Simulation summary

Crystal & Space group & System & Theory & Remark & Result \\
\hline
tetragonal NaMgAs & #129 & under biaxial strain of -1.2% in the (001) plane & PBE+D3(BJ) & without LO-TO splitting & highest zone-center phonon 339 cm-1 \\
orthorhombic Na$_{2}$CdSe$_{2}$ & #72 & - & GGA-PBEsol & - & density 4.080 g/cm³; mean distance to the nearest neighbour 2.746 Å; lattice constant a 7.103 Å; lattice constant b 11.39 Å; lattice constant c 6.366 Å; mean distance from the Cd site to its 4 nearest neighbours 2.667 Å \\